Compound; Symmetry; Case; Method; Surface energy [J/m²]
β-FeP4; C2/c; (001) surface, 8.2 Å film; PET-OMat-S (machine-learned potential); 0.84